Within PBE+D3(BJ), V2Mo2O11 (R-3m) (-1.5% uniaxial strain along [0001]) is found to have a ⟨ε_⊥⟩ of 0.185 %.
Within DFT (PBEsol), C3Fe17Sc2 (R-3m) (+1.2% [0001] uniaxial strain) is found to have a ⟨ε_⊥⟩ of -0.233 %.
Within DFT (PBEsol), defect chalcopyrite CdIn2Te4 (I-4) (+0.8% uniaxial strain along [001]) is found to have a ⟨ε_⊥⟩ of -0.290 %.
Within DFT-LDA, N3NbTaV (P3m1) (+2% [1-100] uniaxial strain) is found to have a ⟨ε_⊥⟩ of -0.414 %.
Within DFT-LDA, AsGa4N3 (P3m1) (+3% [1-100] uniaxial strain) is found to have a ⟨ε_⊥⟩ of -0.785 %.
Within PBE+D3(BJ), 2H-S2Sn (P-3m1) (+2% [1-100] uniaxial strain) is found to have a ⟨ε_⊥⟩ of -0.575 %.
Fe3TlTe3 (P63/m) (+2% uniaxial strain along [0001]) was studied in DFT (PBEsol), where its ⟨ε_⊥⟩ equals -0.578 %.
Within DFT (PBEsol), alpha-GaN (+2% [0001] uniaxial strain) is found to have a ⟨ε_⊥⟩ of -0.358 %.
PtSe4Zr (P-3m1) (-3% [11-20] uniaxial strain) was studied in PBE+D3(BJ), where its ⟨ε_⊥⟩ equals 0.785 %.
Ag2Al5Co (P-3m1) (+1.6% [0001] uniaxial strain) was studied in DFT (PBE), where its ⟨ε_⊥⟩ equals -0.384 %.
Within DFT (PBEsol), B2CdSbSc6 (P4/mmm) (+1.2% [001] uniaxial strain) is found to have a ⟨ε_⊥⟩ of -0.163 %.
Within DFT (PBEsol), H7ReSr3 (P6_3/mmc) (-3% [0001] uniaxial strain) is found to have a ⟨ε_⊥⟩ of 0.866 %.
Within DFT (PBEsol), CoNi3 (I4/mmm) (+2% [001] uniaxial strain) is found to have a ⟨ε_⊥⟩ of -0.677 %.
N5Sc4Y (I4/mmm) (+0.5% [001] uniaxial strain) was studied in DFT (PBEsol), where its ⟨ε_⊥⟩ equals -0.098 %.
AlBiFe2O6 (R3) (-0.75% uniaxial strain along [0001]) was studied in DFT (PBEsol), where its ⟨ε_⊥⟩ equals 0.194 %.
Within DFT (PBEsol), S4SeZn5 (R3m) (+1% [0001] uniaxial strain) is found to have a ⟨ε_⊥⟩ of -0.247 %.
Mo2S3Se (P3m1) (-0.5% uniaxial strain along [1-100]) was studied in PBE+D3(BJ), where its ⟨ε_⊥⟩ equals 0.091 %.
Within DFT (PBE), CMo2N3Ti2 (P3m1) (-1% [0001] uniaxial strain) is found to have a ⟨ε_⊥⟩ of 0.248 %.
MgO6Sr2W (I4/m) (-1% [001] uniaxial strain) was studied in DFT-LDA, where its ⟨ε_⊥⟩ equals 0.305 %.
AgHf2IrSn2 (R3m) (+1.6% [1-100] uniaxial strain) was studied in DFT-LDA, where its ⟨ε_⊥⟩ equals -0.458 %.
MoNbS3Se (P3m1) (+1% [1-100] uniaxial strain) was studied in PBE+D3(BJ), where its ⟨ε_⊥⟩ equals -0.190 %.
BGaSbTi6 (P-6) (+1% [0001] uniaxial strain) was studied in DFT (PBE), where its ⟨ε_⊥⟩ equals -0.262 %.
CNTi2 (P3m1) (+1.2% [0001] uniaxial strain) was studied in DFT (PBE), where its ⟨ε_⊥⟩ equals -0.253 %.
Hf5CuSn3 (P63/mcm) (-2.4% uniaxial strain along [0001]) was studied in DFT (PBEsol), where its ⟨ε_⊥⟩ equals 0.493 %.